First-principles data

RPBE//rev-vdW-DF2 predicts that the reaction CoCp(CO)2* → Co(cyclo[CCHCHCHCH])(CO)2* + H* on Co/Si-terminated CoSi(100) precovered with 14.1 Si per nm² (A = 1.56 nm²) (remark: the barrier may be too high, as the path starts above the reactants' lowest state; the surface itself rearranges; it binds differently on the clean surface) has a change in apparent activation energy relative to the clean surface, both measured from the gas phase of 1.79 eV. optB88-vdW//rev-vdW-DF2 gives the reaction NH3* → NH2* + H* on Ru(10-15) precovered with 1.2 chd per nm² (1.69 nm² cell, chd: 1,3-cyclohexadiene) (remark: the same calculation in rev-vdW-DF2 missed its lab check on clean surfaces' barriers; the clean surface's cell may differ in width) a change in apparent activation energy relative to the clean surface, both measured from the gas phase of 0.38 eV. optB88-vdW//rev-vdW-DF2 predicts that the surface reaction Si2Cl6(ads) → 2 SiCl3(ads) on Ni/Si-terminated NiSi(111) with 2.6 PF3 per nm² coadsorbed (A = 1.16 nm²) (remark: the same calculation in rev-vdW-DF2 missed its lab check on clean surfaces' barriers; only an estimate, as no saddle converged; the clean surface's value is doubtful; further bonds break past the saddle; it binds differently on the clean surface) has a change in apparent activation energy relative to the clean surface, both measured from the gas phase of 0.61 eV. rev-vdW-DF2 predicts that CH3CH2I* → CH2CH2I* + H* on Mo(110) precovered with 10.7 CO/nm² (A = 1.12 nm²) (remark: this method missed its lab check on clean surfaces' barriers; the barrier may be too high, as the path starts above the reactants' lowest state; the clean surface's value is doubtful; further bonds break past the saddle) has a change in apparent activation energy relative to the clean surface, both measured from the gas phase of 2.08 eV. optB88-vdW//rev-vdW-DF2 gives the reaction Mo(C6H6)2* → Mo(C6H6)* + C6H6* on Si-terminated tetragonal MoSi2(112) precovered with 3.6 N(CH3)2 per nm² (1.65 nm² cell) (remark: the same calculation in rev-vdW-DF2 missed its lab check on clean surfaces' barriers; the barrier may be too high, as the path starts above the reactants' lowest state; the clean surface's value is doubtful; only an estimate, as no saddle converged; it binds differently on the clean surface) a change in apparent activation energy relative to the clean surface, both measured from the gas phase of 0.30 eV. optB88-vdW//rev-vdW-DF2 predicts that the reaction SiF* → F* + Si* on Si-terminated NbSi2(10-12) precovered with 13.7 Si per nm² (A = 1.53 nm²) (remark: the same calculation in rev-vdW-DF2 missed its lab check on clean surfaces' barriers; the layer has a lower arrangement that the search missed; the surface itself rearranges) has a change in apparent activation energy relative to the clean surface, both measured from the gas phase of -0.19 eV. RPBE//rev-vdW-DF2 gives the reaction Sc(MeCp)3* → Sc(cyclo[C(CH2)CHCHCHCH])(MeCp)2* + H* on Al/Sc-terminated Al3Sc(111) precovered with 6.9 CH3 per nm² (A = 2.03 nm²) (remark: the surface itself rearranges; the layer rearranges into a higher form than its reference, and a lower one may exist; it binds differently on the clean surface) a change in apparent activation energy relative to the clean surface, both measured from the gas phase of 1.77 eV. RPBE//rev-vdW-DF2 gives the reaction Ir(cod)(Cp)* + O* → Ir(cyclo[CCHCHCHCH])(cod)* + OH* on Ir(211) precovered with 7.7 O per nm² (1.82 nm² cell, cod: 1,5-cyclooctadiene) (remark: the barrier may be too low, as DFT didn't follow the whole path; the clean surface was searched harder than the layer; it binds differently on the clean surface; the clean surface's cell may differ in width) a change in apparent activation energy relative to the clean surface, both measured from the gas phase of 1.65 eV. optB88-vdW//rev-vdW-DF2 predicts that SiH2Cl2* ⟶ SiHCl2* + H* on a 10.1 nm⁻² F-precovered, Si-terminated RhSi(011) surface (MnP type, b < a < c) (A = 1.58 nm²) (remark: the same calculation in rev-vdW-DF2 missed its lab check on clean surfaces' barriers; the layer has a lower arrangement that the search missed; the surface itself rearranges; counts from the reactant's rearranged layer; may include a further rebuilding of the surface; it binds differently on the clean surface) has a change in apparent activation energy relative to the clean surface, both measured from the gas phase of 0.07 eV. rev-vdW-DF2 gives the reaction Rh(EtCp)(chd)* → Rh(chd)* + (EtCp)* on Rh(211) precovered with 11.2 H per nm² (1.78 nm² cell, chd: 1,3-cyclohexadiene) (remark: this method missed its lab check on clean surfaces' barriers; the saddle has no imaginary mode on a rigid slab; an earlier saddle may be higher; it binds differently on the clean surface; the clean surface's value is doubtful) a change in apparent activation energy relative to the clean surface, both measured from the gas phase of 0.79 eV. optB88-vdW//rev-vdW-DF2 gives the dissociation of adsorbed SiH2I2 into adsorbed SiH2I and adsorbed I on the Si-terminated (011) surface of IrSi (b < a < c setting) precovered with 7.6 Si per nm² (A = 1.57 nm²) (remark: the same calculation in rev-vdW-DF2 missed its lab check on clean surfaces' barriers; DFT didn't follow the whole path; it binds differently on the clean surface; the clean surface's value is doubtful) a change in apparent activation energy relative to the clean surface, both measured from the gas phase of -0.01 eV. rev-vdW-DF2 predicts that the reaction Si2H6* + Cl* -> SiH3SiH2* + HCl* on silicon-terminated Mo3Si(110) precovered with 8.9 Cl/nm² (A = 1.35 nm²) (remark: this method missed its lab check on clean surfaces' barriers; the barrier may be too high, as the path starts above the reactants' lowest state; the surface itself rearranges; the layer rearranges into a higher form than its reference, and a lower one may exist; the clean surface was searched harder than the layer; it binds differently on the clean surface) has a change in apparent activation energy relative to the clean surface, both measured from the gas phase of 3.82 eV. optB88-vdW//rev-vdW-DF2 predicts that the reaction Co(acac)3* → Co(acac)2* + acac* on Si-terminated CoSi2(111) precovered with 4.0 Si per nm² (1.49 nm² cell, acac: acetylacetonate) (remark: the same calculation in rev-vdW-DF2 missed its lab check on clean surfaces' barriers; DFT didn't follow the whole path; it binds differently on the clean surface; the clean surface's cell may differ in width; the clean surface's value is doubtful) has a change in apparent activation energy relative to the clean surface, both measured from the gas phase of -0.91 eV. optB88-vdW//rev-vdW-DF2 gives the surface reaction Si2H6* → SiH3SiH2* + H* over PtSi(011), Si-terminated, axes b < a < c, with a preadsorbed F density of 5.1 per nm² (A = 1.58 nm²) (remark: the same calculation in rev-vdW-DF2 missed its lab check on clean surfaces' barriers; it binds differently on the clean surface) a change in apparent activation energy relative to the clean surface, both measured from the gas phase of 0.05 eV. rev-vdW-DF2 gives the reaction Si2Cl6* → 2 SiCl3* on Si-terminated C54-TiSi2(111) precovered with 3.7 N(CH3)2 per nm² (1.36 nm² cell) (remark: this method missed its lab check on clean surfaces' barriers; only an estimate, as no saddle converged; the clean surface's value is doubtful; it binds differently on the clean surface) a change in apparent activation energy relative to the clean surface, both measured from the gas phase of 1.12 eV. RPBE//rev-vdW-DF2 gives Ni(CH2CHCH2)2* dissociation to Ni(CH2CHCH2)* + CH2CHCH2* on Ni-precovered NiAl(110) (Al/Ni termination, 22.4 Ni adatoms nm⁻²) (A = 0.94 nm²) (remark: the barrier may be too high, as the path starts above the reactants' lowest state; the saddle has no imaginary mode on a rigid slab; the surface itself rearranges; the layer rearranges into a higher form than its reference, and a lower one may exist; the saddle is mainly another motion than the bond's breaking; it binds differently on the clean surface) a change in apparent activation energy relative to the clean surface, both measured from the gas phase of -2.15 eV.